Calculated properties

With PBE0-D3(BJ)//ωB97X-D3(BJ), we obtain for the gas-phase dissociative ionization e⁻ + AsH(NMe2) → AsH + NMe2⁺ + 2 e⁻ (remark: not checked against measurements; a ground state's spin is unsure; the ion is taken intact, though it has a lower isomer) a thermochemical threshold energy at 0 K of 11.01 eV.
With CCSD(T)//ωB97X-D3(BJ), we obtain for gaseous CF3COOH (name: trifluoroacetic acid) a vertical ionization energy of 12.07 eV and an adiabatic ionization energy of 11.61 eV.
Calculations on TaV2 Laves phase [Fd-3m] (crystal structure from r2SCAN) with LAK + Boltzmann transport with a constant mean free path (remark: the same calculation in r2SCAN missed its lab check) yield an ordinary weak-field Hall coefficient at 295 K (negative if electron-like) of 2.94 ×10⁻¹⁰ m³/C.
With PBEsol on HSE06 geometries, we obtain for B on Hf's site in monoclinic HfO2 [P21/c] (charge 0, spin 1/2, about C1 symmetry, nucleus: Hf with 7 O at 2.02 to 2.35 Å, 2.11 Å from the atom with the most spin) a net spin on the atom (in its Voronoi cell) of -0.010 electrons.
With harmonic transition-state theory on r2SCAN+rVV10//rev-vdW-DF2, we obtain for the elementary step MoO2(C2H5)I* + * → MoO2I* + C2H5* on Mo(110) (remark: the same calculation in rev-vdW-DF2 missed its lab check on barriers) a log10 of the forward rate constant in s⁻¹ (200 °C) of 7.7, a log10 of the forward rate constant in s⁻¹ (300 °C) of 8.6 and a log10 of the forward rate constant in s⁻¹ (400 °C) of 9.2.
With HSE06 ΔSCF on r2SCAN geometries, we obtain for an O atom (of a hydroxyl; neighbours Ga at 1.98 Å (which has 5 O), Ga at 2.04 Å (5 O), Zn at 2.40 Å (5 O); H at 0.963 Å; 0.96 Å from the defect) at interstitial H (charge -1; as a hydroxyl; nearest metals Ga at 2.6 Å, Ga at 2.6 Å, Zn at 3.1 Å, Zn at 3.1 Å and Zn at 3.2 Å) in amorphous InGaZnO4 (cooled at 3 K/ps) (remark: a learned potential made the glass; metals trap two of the electrons, and in HSE06 such forms are almost never as stable as charge +1; includes a lasting rearrangement of the glass; without the cell's charged background, about 0.2 eV higher per unit of positive charge) a core-level O 1s binding-energy shift (relative to its element's mean in the defect-free film) of 1.61 eV.
With DD-RSH-CAM, we obtain for an aluminum-for-carbon substitution (Al_C) in 4H-CSi (site 2b, first coordination shell 4 × Si, average site–Si distance 1.88 Å) (remark: this method missed its lab check) a transition level above valence band (+4/+3) of 0.50 eV and a transition level below conduction band (+4/+3) of 2.84 eV.
With ωB97M-V/SMD//B3LYP-D4 with no outer waters, we obtain for [Bi(NH3)6(H2O)]³⁺ in aqueous solution (capped octahedral, singlet) an intrinsic atomic orbital charge on Bi of 1.64 e, a mean intrinsic atomic orbital charge per ammonia ligand of 0.21 e, an intrinsic atomic orbital charge on the water ligand of 0.08 e and an intrinsic atomic orbital charge on the most positive H of 0.422 e.
With DFT (r2SCAN), we obtain for an O atom (bonded to 4 In; to 3 In without the defect; 2.47 Å from the defect) at interstitial H (charge -1; as H on metal; nearest metals In at 1.8 Å, In at 2.0 Å, In at 2.5 Å, In at 3.3 Å and In at 3.7 Å) in amorphous In2O3 (remark: not checked against measurements; a learned potential made the glass; usually not the lowest form at this charge; without the cell's charged background, about 0.2 eV higher per unit of positive charge; with the core hole its sign may differ) an initial-state O 1s binding-energy shift (relative to its element's mean in the defect-free film) of -0.20 eV and an initial-state O 1s binding-energy shift (relative to the same atom without the defect) of -0.19 eV.
Calculations on the gas-phase pre-insertion complex of BBr3 and SiH2 leading to BBr2SiH2Br (spin-zero state) with ωB97X-D3(BJ) yield an entropy at 298 K and 1 bar relative to the separated reactants of -145.0 J/(mol K), a B-H distance (additional bond between the two reactants) of 1.30 Å, a B-H Mayer bond order (additional bond between the two reactants) of 0.53 and a total Hirshfeld charge on the first reactant's atoms of -0.08 e.
With PBEsol on rescaled r2SCAN cells, we obtain for amorphous WN (without spin) (remark: not checked against measurements; a learned potential made the glass) a density of 14.17 g/cm³.
Calculations on LaScO3 perovskite (biaxially strained (001) film, ε = 0%, Pnma structure, apc ≤ bpc, single domain, clamped (constant strain), T = 0 K) with DFT-PBEsol (remark: not checked against measurements) yield a mean static permittivity of 31.7, a static permittivity normal to the film of 31.1, a static permittivity along a of 31.1, a static permittivity along b of 32.9 and a static permittivity along c of 31.0.